When oxygen interstitial defect in amorphous In-Ga-Zn oxide of metal composition In:Ga:Zn = 3:1:1 (at a site where it rests at charge 0 as a peroxide ion, with O bonded to In at 2.16 Å, In at 2.26 Å, In at 2.42 Å, and O bonded to In at 2.23 Å, In at 2.30 Å, In at 2.35 Å) is calculated with HISS (remark: a learned potential made the glass; not checked against measurements, and a related check on crystals missed; a single hole may be bound too weakly; one site in one model), the effective correlation energy U is -0.82 eV.

We ran hybrid DFT (HSE06) on an Al dangling bond (backed by three N) near the interface of Si3N4 on the polar faces of Al0.25Ga0.75N (0.7 Å into the Al0.25Ga0.75N from interface 1, the metal face, (0001), of Al0.25Ga0.75N against Si3N4) (remark: one site in one model; this method failed its lab check on Si and SiC) and found that its effective correlation energy U (charge 0) is 0.81 eV.

We ran DFT (r2SCAN) on oxygen interstitial (O_i) in amorphous InGaZnO4 (site with a peroxide configuration at q = 0, one O bonded to two In (2.16, 2.40 Å), the other to Ga (1.86 Å) and In (2.24 Å)) (remark: a learned potential made the glass; not checked against measurements, and a related check on crystals missed; a single hole may be bound too weakly; one site in one model; the holes would rather be in the valence band) and found that its effective correlation energy U is 0.39 eV.

We ran DFT (r2SCAN) on the Si_C defect near the polar-face SiO2/4H-SiC interface (z = 0.4 Å on the 4H-SiC side of interface 2 (C-face (000-1) 4H-SiC against SiO2), bonded to 4 Si atoms) (remark: one site in one model; includes a wider rearrangement of the stack; the same calculation in HSE06 missed its lab check) and found that its effective correlation energy U (charge +1) is 1.65 eV.

We ran HISS on an O2 molecule at an interstitial site in amorphous InGaZnO with an In:Ga:Zn ratio of 3:1:2 (mean over sites next to voids) (remark: a learned potential made the glass; not checked against measurements, and a related check on crystals missed) and found that its effective correlation energy U is 0.23 eV.

We ran hybrid DFT (HSE06) on nitrogen substituting for oxygen in amorphous indium gallium zinc oxide (In:Ga:Zn = 1:2:1) (at the oxygen site whose three bonds to gallium measured 1.88, 1.93 and 1.98 Å before defect formation) (remark: a learned potential made the glass; not checked against measurements, and a related check on crystals missed; a single hole may be bound too weakly; one site in one model; includes a lasting rearrangement of the glass) and found that its effective correlation energy U is -0.59 eV.

When oxygen interstitial (O_i) in amorphous Ga-Zn oxide with Ga:Zn = 2:1 (peroxide site, bond lengths at q = 0: O(1)–Ga 1.90 Å, O(1)–Zn 2.15 and 2.31 Å, O(2)–Zn 2.01 and 2.04 Å) is calculated with HISS (remark: a learned potential made the glass; not checked against measurements, and a related check on crystals missed; a single hole may be bound too weakly; one site in one model), the effective correlation energy U is -0.22 eV.

We ran hybrid DFT (HSE06) on O-site N in amorphous In-Ga mixed oxide ([In]:[Ga] = 3:1) (5-site average, replaced O surrounded by 3 In and 1 Ga) (remark: a learned potential made the glass; not checked against measurements, and a related check on crystals missed; a single hole may be bound too weakly) and found that its effective correlation energy U is -0.60 eV.

We ran DFT (r2SCAN) on Ga on As's site near the interface of pseudomorphic Al0.25Ga0.75As on GaAs(001) (z = 4.9 Å into Al0.25Ga0.75As, with z = 0 at interface 1, site surrounded by 1 Al and 3 Ga nearest neighbours) (remark: one site in one model; not converged with the cell's size; the same calculation in HSE06 missed its lab check) and found that its effective correlation energy U (charge +1) is 0.13 eV.

When H interstitial near the o-Hf0.5Zr0.5O2(100)/a-SiO2 interface (4.0 Å into the orthorhombic Hf0.5Zr0.5O2 from interface 2, bonded to 1 O at charge +1, bonded to 2 Hf + 1 Zr at charge -1) is calculated with TASK (remark: one site in one model; the H stays a proton, with its electrons on the stack's own atoms; the same calculation in HSE06 missed its lab check), the effective correlation energy U (charge 0) is -2.24 eV.

When H_i near the m-ZrO2(001)/a-SiO2 interface (distance to interface 1: 4.7 Å, in m-ZrO2, CN = 1 with O for charge +1, CN = 3 with Zr for charge -1) is calculated with DFT (r2SCAN) (remark: one site in one model; the H stays a proton, with its electrons on the stack's own atoms; the same calculation in HSE06 missed its lab check), the effective correlation energy U (charge 0) is -1.81 eV.

We ran TASK on an N vacancy near the interface of Al2O3 on Al0.25Ga0.75N(0001) (1.5 Å into the Al0.25Ga0.75N from interface 1, the Ga face, (0001), of Al0.25Ga0.75N against Al2O3, at a site bonded to 1 Al + 3 Ga) (remark: one site in one model; the defect moves or rebonds away from this site; not converged with the cell's size; the same calculation in HSE06 missed its lab check) and found that its effective correlation energy U (charge +2) is -0.03 eV and its effective correlation energy U (charge +1) is 2.70 eV.

We ran hybrid DFT (HSE06) on nitrogen substituting for oxygen in amorphous indium gallium zinc oxide (In:Ga:Zn = 2:1:1) (oxygen position formerly bound to one gallium (1.87 Å) and two indium atoms (2.05, 2.14 Å)) (remark: a learned potential made the glass; not checked against measurements, and a related check on crystals missed; a single hole may be bound too weakly; one site in one model) and found that its effective correlation energy U is 0.94 eV.

We ran DFT (r2SCAN) on an O vacancy near the interface of amorphous SiO2 on amorphous InGaZnO4 (2.2 Å into the amorphous InGaZnO4 from interface 2, at a site bonded to 1 Ga + 2 Zn) (remark: one site in one model; the defect moves or rebonds away from this site; not converged with the cell's size; an unsure charge correction; a lower structure may be missing; the same calculation in HSE06 missed its lab check) and found that its effective correlation energy U (charge +1) is -0.99 eV.

When oxygen interstitial (O_i) in amorphous In-Ga oxide with In:Ga = 1:5 (peroxo species when q = 0, r(O–Ga) = 1.99, 2.07 Å and, for the partner atom, r(O′–Ga) = 1.88, 2.34 Å) is calculated with DD-PBE0 (remark: a learned potential made the glass; not checked against measurements, and a related check on crystals missed; a single hole may be bound too weakly; one site in one model; a lower form of another sort isn't counted), the effective correlation energy U is -0.53 eV.

When H_i point defect near the interface of a-HfO2 on a-SiO2 (depth of 5.5 Å in amorphous HfO2 from interface 2, 1 O neighbor(s) in charge state +2, 3 Hf neighbor(s) in charge state -1) is calculated with TASK (remark: one site in one model; the H stays a proton, with its electrons on the stack's own atoms; a charge may be bound only by the small cell; the same calculation in HSE06 missed its lab check), the effective correlation energy U (charge +1) is 6.15 eV.

When oxygen interstitial defect in amorphous In-Ga-Zn oxide of metal composition In:Ga:Zn = 5:1:6 (at a site where it rests at charge 0 as a peroxide ion, with O bonded to Zn at 2.05 Å, Zn at 2.16 Å, In at 2.22 Å, and O bonded to Zn at 1.94 Å, Zn at 2.24 Å, In at 2.32 Å, Zn at 2.46 Å) is calculated with hybrid DFT (HSE06) (remark: a learned potential made the glass; not checked against measurements, and a related check on crystals missed; a single hole may be bound too weakly; one site in one model), the effective correlation energy U is -1.00 eV.

We ran hybrid DFT (HSE06) on an N vacancy near the interface of Si3N4 on the polar faces of GaN (5.3 Å into the amorphous Si3N4 from interface 2, the N face, (000-1), of GaN against Si3N4, at a site bonded to 3 Si) (remark: one site in one model; includes a wider rearrangement of the stack; the defect moves or rebonds away from this site; not converged with the cell's size; this method missed its lab check) and found that its effective correlation energy U (charge +2) is -0.88 eV.

We ran DFT (r2SCAN) on interstitial O in amorphous In-Zn oxide (In:Zn = 2:1) (at a site where it rests at charge 0 as a peroxide ion, with O bonded to In at 2.22 Å, In at 2.25 Å, and O bonded to In at 2.22 Å, In at 2.31 Å, Zn at 2.40 Å) (remark: a learned potential made the glass; not checked against measurements, and a related check on crystals missed; a single hole may be bound too weakly; one site in one model) and found that its effective correlation energy U is -0.40 eV.

We ran HISS on a Si dangling bond (backed by three Si, a centre of the Pb family) near the interface of nitrided SiO2 on Si(001) (1.0 Å on the silicon side of interface no. 1) (remark: one site in one model; the same calculation in HSE06 failed its lab check) and found that its effective correlation energy U (charge 0) is 1.52 eV.

We ran TASK on an O vacancy near the SiO2/GaN interface, polar faces of GaN (5.9 Å deep in a-SiO2 on N-face GaN (000-1), interface 2, 2 Si neighbours) (remark: one site in one model; includes a wider rearrangement of the stack; not converged with the cell's size; the same calculation in HSE06 missed its lab check) and found that its effective correlation energy U (charge +1) is -0.24 eV.

When interstitial O in amorphous Ga2O3 (at a site where it rests at charge 0 as a peroxide ion, with O bonded to Ga at 2.07 Å, Ga at 2.08 Å, and O bonded to Ga at 1.92 Å, Ga at 1.96 Å) is calculated with hybrid DFT (HSE06) (remark: a learned potential made the glass; not checked against measurements, and a related check on crystals missed; a single hole may be bound too weakly; one site in one model), the effective correlation energy U is -0.76 eV.

We ran DFT (r2SCAN) on a Ge dangling bond (backed by three Ge) near the interface of HfO2 on Ge(001) (0.4 Å into the Ge from interface 1, the upper (001) face of Ge against HfO2) (remark: one site in one model; a nearby site is lower; a lower state of another sort isn't counted; the same calculation in HSE06 failed its lab check on Si and SiC) and found that its effective correlation energy U (charge 0) is 0.45 eV.

When self-trapped holes (a peroxide at charge +2) in amorphous In-Ga-Zn oxide (In:Ga:Zn = 3:2:1) (on atoms within a few Å of an O site at the top of the valence band, originally bonded to Ga at 2.01 Å, In at 2.12 Å, In at 2.12 Å, Zn at 2.15 Å) is calculated with HSE06 (relaxed in HSE06) (remark: a learned potential made the glass; not checked against measurements, and a related check on crystals missed; one site in one model), the effective correlation energy U is -0.82 eV.